Simulation summary

Compound	Case	Functional	Remark	Result
N-on-O substitution near the SiO2/polar GaN interfaces	5.8 Å into the amorphous SiO2 from interface 1, the Ga face, (0001), of GaN against SiO2, at a site bonded to 2 Si	r²SCAN	one site in one model; the same calculation in HSE06 missed its lab check	Et − Ev (0/-1), GaN 2.10 eV
Ga vacancy (V_Ga) near the heterojunction of pseudomorphic Al0.5Ga0.5N with GaN(0001)	6.2 Å into the GaN from interface 1, the Ga face, (0001), of GaN against Al0.5Ga0.5N, at a site bonded to 4 N	TASK	one site in one model; one charge is only metastable; the defect moves or rebonds away from this site; the same calculation in HSE06 missed its lab check	Et − Ev (+4/+3), GaN -0.39 eV
Si dangling bond with three N back-bonds and added SH near the Si3N4 interface on the polar faces of GaN	5.1 Å into the amorphous Si3N4 from interface 2, the N face, (000-1), of GaN against Si3N4	TASK	one site in one model; a lower structure may be missing; the passivant also bonds to other atoms; its rebonding leaves an atom further out short of a bond; its depth differs with its charge; the same calculation in HSE06 missed its lab check	Et − Ev (+2/0), GaN 1.19 eV